Calculated properties

When cubic InP (space group #216) ([221] tensile deformation with full transverse and shear relaxation) is calculated with r2SCAN meta-GGA, the shortest In-P distance (among the unstrained crystal's neighbours, at the highest stress) is 2.55 Å and the longest In-P distance (among the unstrained crystal's neighbours, at the highest stress) is 2.90 Å.